Calculated properties

| compound | space group | method | remark | mixing energy relative to Al$_5$NAs$_3$Sb and In$_5$NAs$_3$Sb in the Cm structure [meV per atom] |
|---|---|---|---|---|
| Al3In2NAs3Sb | Cm | r²SCAN | - | 18.66 |
| AlIn$_4$NAs$_3$Sb | Cm | PET-OMAD-S (machine-learned potential) | doubtful: the cell and its end members may not have kept one structure | 25.28 |